First-principles data

the acidic hydrolysis of SiCl3-Cl with H3O⁺ in aqueous solution (Si–Cl bond scission) (3 additional explicit water molecules, 1 M etchant, associative mechanism) was studied in DLPNO-CCSD(T)/CBS//B3LYP-D4 plus ωB97M-V/SMD solvation (remark: this method missed its lab check; probably too high, as the hydronium must stay beside the bond), where its effective activation Gibbs energy at 25 °C (maximum rise above the lowest preceding minimum, reactants included) equals 90.3 kJ mol⁻¹ and its log10 of the reaction rate per bond in 1/s from the Eyring equation at 25 °C with 1 M etchant equals -3.0.
NH3-mediated Si–O bond hydrolysis in Si(OH)2F–OSi(OH)3 (SiO2 cluster model) in water (3 additional explicit water molecules, 1 M etchant, associative mechanism) was studied in r2SCAN-D4/SMD//B3LYP-D4 (remark: this method missed its lab check), where its effective activation Gibbs energy at 25 °C (maximum rise above the lowest preceding minimum, reactants included) equals 44.1 kJ mol⁻¹ and its log10 of the reaction rate per bond in 1/s from the Eyring equation at 25 °C with 1 M etchant equals 5.1.
Within ωB97M-V/SMD//B3LYP-D4, the aluminum silicate model compound Si(OH)3-OAl(OH)2(H2O) undergoing Si–O cleavage by HF2⁻ in aqueous medium (3 additional explicit water molecules, 1 M etchant, associative mechanism) (remark: this method missed its lab check; the metal has fewer neighbors than in many solids, so may react far more easily than its film; the metal may hold too few waters; forms with a further bridge, which can be much lower, were left out) is found to have an effective activation Gibbs energy at 25 °C (maximum rise above the lowest preceding minimum, reactants included) of 52.7 kJ mol⁻¹ and a log10 of the reaction rate per bond in 1/s from the Eyring equation at 25 °C with 1 M etchant of 3.6.
the reaction of HF with Ge(OH)F2–OGe(OH)3 (model compound for GeO2) that cleaves the Ge–O linkage in aqueous solution (microsolvated by 3 extra waters, 1 mol/L etchant, associative route, not the most favorable path found) was studied in ωB97M-V/C-PCM//B3LYP-D4 (remark: this method missed its lab check), where its effective activation Gibbs energy at 25 °C (maximum rise above the lowest preceding minimum, reactants included) equals 55.4 kJ mol⁻¹.
the aqueous cleavage of the Si-O bond of Si(OSi(OH)3)2(OH)-OSi(OH)3 (a cluster model of SiO2) by acid hydrolysis with H3O⁺ (3 further explicit waters, etchant at 1 mol/L, an alternative to the lowest path found, direct path with no adduct) was studied in r2SCAN-D4/SMD//B3LYP-D4 (remark: this method missed its lab check; probably too high, as the hydronium must stay beside the bond), where its effective activation Gibbs energy at 25 °C (maximum rise above the lowest preceding minimum, reactants included) equals 94.7 kJ mol⁻¹.
the aqueous cleavage of the Si-Si bond of Si(SiH3)(CH3)(OH)-SiH3 (a cluster model of silicon with carbon) by HF (3 additional explicit water molecules, 1 M etchant, associative mechanism) was studied in ωB97M-V/SMD//B3LYP-D4 (remark: this method missed its lab check), where its effective activation Gibbs energy at 25 °C (maximum rise above the lowest preceding minimum, reactants included) equals 83.5 kJ mol⁻¹, its log10 of the reaction rate per bond in 1/s from the Eyring equation at 25 °C with 1 M etchant equals -1.8 and its log k_2 (Eyring, per bond, k_2 in M⁻¹ s⁻¹, 25 °C, infinite dilution) equals -1.8.
Within PBE0-D3(BJ)/SMD//B3LYP-D4, Ge-Sn bond oxidation in GeSn (modeled as a GeF3-SnH3 cluster) by peracetic acid (PAA) in aqueous solution (1 M etchant, +3 explicit H2O, multi-step oxidation) (remark: this method missed its lab check) is found to have a ΔG‡(25 °C, largest rise from reactants or any earlier minimum, incl. off-path) of 83.0 kJ mol⁻¹ and a log10 of the reaction rate per bond in 1/s from the Eyring equation at 25 °C with 1 M etchant of -1.7.
the aqueous cleavage of the Si-O bond of Si(OSiH3)2(NH2)-OSiH3 (a cluster model of silicon oxynitride) by H3PO4 (3 further explicit waters, etchant at 1 mol/L, associative path) was studied in PBE0-D3(BJ)/SMD//B3LYP-D4 (remark: this method missed its lab check; probably overstates the barrier, as another protonated group would leave first), where its effective activation Gibbs energy at 25 °C (maximum rise above the lowest preceding minimum, reactants included) equals 51.8 kJ mol⁻¹ and its log10 of the reaction rate per bond in 1/s from the Eyring equation at 25 °C with 1 M etchant equals 3.7.
the aqueous cleavage of the Si-O bond of Si(OH)2-O in the ring Si(OH)2O(Si(OH)2O)2 (a cluster model of strained SiO2) by acid hydrolysis with H3O⁺ (3 additional explicit water molecules, 1 M etchant, associative mechanism) was studied in ωB97M-V/C-PCM//B3LYP-D4 (remark: this method missed its lab check; probably too high, as the hydronium must stay beside the bond), where its effective activation Gibbs energy at 25 °C (maximum rise above the lowest preceding minimum, reactants included) equals 84.6 kJ mol⁻¹ and its log10 of the reaction rate per bond in 1/s from the Eyring equation at 25 °C with 1 M etchant equals -2.0.
Within PBE0-D3(BJ)/SMD//B3LYP-D4, water-induced Si–O bond rupture facilitated by aqueous NH3 in the organosilicate low-k model compound Si(CH3)3-OSiH3 (explicit solvation by 3 extra waters, 1 molar etchant, direct channel, not via an adduct) (remark: this method missed its lab check) is found to have an effective activation Gibbs energy at 25 °C (maximum rise above the lowest preceding minimum, reactants included) of 96.6 kJ mol⁻¹ and a log10 of the reaction rate per bond in 1/s from the Eyring equation at 25 °C with 1 M etchant of -4.1.
Within r2SCAN-D4/SMD//B3LYP-D4, HF2⁻-induced Si–N bond scission at the Si(OH)2-NH unit of the silicon nitride model ring Si(OH)2NH(SiH2NH)3 in water (microsolvated by 3 extra waters, 1 mol/L etchant, associative route, not the most favorable path found) (remark: this method missed its lab check; ωB97M-V's Si-N barriers are far below those from measured etch rates) is found to have an effective activation Gibbs energy at 25 °C (maximum rise above the lowest preceding minimum, reactants included) of 54.4 kJ mol⁻¹.
Within DLPNO-CCSD(T)/CBS//B3LYP-D4 plus ωB97M-V/SMD solvation, the aqueous cleavage of the Si-O bond of SiF3-OSiH3 (a cluster model of SiO2) by water (helped by HF) (3 further explicit waters, etchant at 1 mol/L, associative path) (remark: this method missed its lab check) is found to have a ΔG‡(25 °C, largest rise from reactants or any earlier minimum, incl. off-path) of 56.1 kJ mol⁻¹ and a log10 of the reaction rate per bond in 1/s from the Eyring equation at 25 °C with 1 M etchant of 3.0.
the aqueous hydrolysis of the silicon model compound SiH2(SiH3)-SiH3 at the Si-Si bond (microsolvated by 3 additional waters, in pure water, direct adduct-free channel) was studied in r2SCAN-D4/SMD//B3LYP-D4 (remark: this method missed its lab check), where its effective activation Gibbs energy at 25 °C (maximum rise above the lowest preceding minimum, reactants included) equals 124.9 kJ mol⁻¹ and its lg(k/s⁻¹) per bond from Eyring theory in pure H2O at 25 °C equals -9.1.
aqueous-phase Si–C bond cleavage by H2O in a SiF3-CH3 cluster model of low-k organosilicate glass (alternative associative route rather than the lowest found, in neat water with 2 additional explicit waters) was studied in ωB97M-V/SMD//B3LYP-D4 (remark: this method missed its lab check), where its effective activation Gibbs energy at 25 °C (maximum rise above the lowest preceding minimum, reactants included) equals 162.1 kJ mol⁻¹.
the aqueous cleavage of the Si-O bond of SiH2(OSiH3)-OSiH3 (a cluster model of hydrogen silsesquioxane) by acid hydrolysis with H3O⁺ (3 additional explicit water molecules, 1 M etchant, associative mechanism) was studied in LC-ωPBE-D3(BJ)/SMD//B3LYP-D4 (remark: this method missed its lab check; probably too high, as the hydronium must stay beside the bond), where its effective activation Gibbs energy at 25 °C (maximum rise above the lowest preceding minimum, reactants included) equals 81.0 kJ mol⁻¹ and its log10 of the reaction rate per bond in 1/s from the Eyring equation at 25 °C with 1 M etchant equals -1.4.
the aqueous Ge(OH)3-Cl + HF2⁻ reaction (Ge-Cl bond broken) (3 additional explicit water molecules, 1 M etchant, associative mechanism) was studied in LC-ωPBE-D3(BJ)/SMD//B3LYP-D4 (remark: this method missed its lab check), where its effective activation Gibbs energy at 25 °C (maximum rise above the lowest preceding minimum, reactants included) equals 26.7 kJ mol⁻¹ and its log10 of the reaction rate per bond in 1/s from the Eyring equation at 25 °C with 1 M etchant equals 8.1.